Simulation summary

At the r2SCAN meta-GGA level, Y3Co3Ga8 in #71 shows a formation energy per atom of -0.51 eV per atom. At the r2SCAN+rVV10 level, Sr3Pt3Zn in #63 shows a formation energy per atom of -0.83 eV per atom. At the r2SCAN meta-GGA level, Ti3Si4 in Cmcm shows a mass per unit volume of 4.15 g/cm^3, a signed distance to the hull of all other phases (positive above) of 105 meV atom⁻¹, an E_coh of 5.26 eV per atom and a N(EF) of 0.48 per eV per atom. According to derived from AMSET without the carriers' screening of phonons (r2SCAN's bands fitted to HSE06's, with spin-orbit coupling), and from the phonons' Boltzmann equation (r2SCAN), Zn5SeS4 in #119 has a peak n-type ZT at 900 K with the lattice thermal conductivity scaled from 300 K of 0.080. At the r2SCAN+DMFT at 600 K with no U on the anions, paramagnetic, from the conductivity under 0.5 eV level, Ti5MoN6 in #12 shows a plasma energy from the DMFT conductivity integrated up to 0.5 eV of 5.18 eV. At the ensemble Monte Carlo (on r2SCAN's valleys corrected by HSE06) level, defect chalcopyrite HgGa2S4 in I-4 shows a (v_peak − vd(2E_peak))/v_peak for electrons of 23 %, a peak drift velocity vp of electrons of 1.618 10⁷ cm/s, an E-field to attain 90% of max. electron velocity of 59 kV/cm, an electron mobility parallel to the electric field (Monte Carlo) of 290 cm² V⁻¹ s⁻¹, an electric field at peak electron drift velocity of 79 kV/cm and an average electron energy at 100 kV/cm of 0.462 eV. According to r2SCAN+rVV10, Cu5Sn2Te7 in #5 has a shear modulus G of 21 GPa and an elastic modulus (E) of 57 GPa. According to r2SCAN+rVV10, Bi2ScS4Br in #62 has a formation energy per atom of -1.04 eV per atom. According to r2SCAN meta-GGA, HoPt7Sb2 in #139 has a formation energy per atom of -0.66 eV per atom. At the r2SCAN meta-GGA level, V5Ge3 in #140 shows a net magnetization of 0.00 μ_B/atom. According to r2SCAN meta-GGA, the Cs2Zr(BO3)2 (0001) surface in #166 has an ionization energy of 3.11 eV. At the r2SCAN meta-GGA level, CdZnSn2Sb4 in #82 shows a calculated band gap Eg of 0.00 eV. At the r2SCAN meta-GGA level, MgScAlO4 in #11 shows an ε∞ (r2SCAN) of 3.39. According to r2SCAN+D4, SiTe in #36 has a formation energy per atom of -0.03 eV per atom. At the Boltzmann equation in the hybrid HSE06, with La's mass set to 88.9 level, LaMoN3 in C2/c (temperature: 300, mass of: La, mass: 88.9) shows an average κL at 300 K (HSE06 BTE, one element's mass modified) of 3.99 W/m-K, a κL along the highest-κL direction with one element's mass modified (BTE, HSE06, 300 K) of 5.57 W/m-K, a lattice thermal conductivity along the least conductive direction at 300 K (BTE, HSE06, atomic mass of one element changed) of 2.92 W/m-K, a κph along the most conductive direction divided by κph along the least conductive at 300 K (Peierls–Boltzmann equation, HSE06, one element's mass artificially changed) of 1.91, an average isotopically pure lattice thermal conductivity at 300 K (BTE, HSE06, atomic mass of one element changed) of 4.01 W/m-K and a HSE06-BTE average phonon linewidth normalized by frequency at 300 K with mass substitution on one element of 2.20 %. According to DFT (PBEsol), Co2MnGe in Fm-3m has an average phonon-limited current spin polarization of 100 %, a max. current spin polarization P_max over all directions (e–ph scattering only) of 100 %, an unsigned mean current spin polarisation with phonon scattering alone of 100 % and a phonon-limited resistivity along the most conductive direction at 300 K of 11.04 uOhm cm. At the r2SCAN with spin-orbit coupling level, BaMgGe in P4/nmm shows a signed inversion gap at the r2SCAN level (positive if normal, negative if inverted) of -0.41 eV. According to r2SCAN meta-GGA, SrMg4Ge2 in #136 has an average volume per atom of 23.0 Å³/atom. At the r2SCAN meta-GGA level, FeCo3Al2 in #164 shows a bulk modulus of 194 GPa. According to r2SCAN+DMFT at 600 K with no U on the anions and a fixed double counting, tetragonal spinel CuCr2O4 (double counting: fixed, kelvin: 600, wavelength: 200) (remark: as a metal, which may be false) has a paramagnetic gap from the DMFT optics calculation of 0.0 eV. According to r2SCAN+DMFT at 600 K with a fixed double counting, Heusler Co2TiAl in Fm-3m (remark: with mostly assumed scattering) has an electronic thermal conductivity κe in the paramagnetic state at 600 K from DMFT of 14.8 W/m-K. At the r2SCAN meta-GGA level, ZnGaON in #26 shows an average volume per atom of 11.7 Å³/atom. According to r2SCAN meta-GGA, the (015) surface of VMn2B4 in Immm has a γ_surf of 2.83 J m-2. According to r2SCAN meta-GGA, MgGa2O4 in P4122 has an average volume per atom of 10.1 Å³/atom.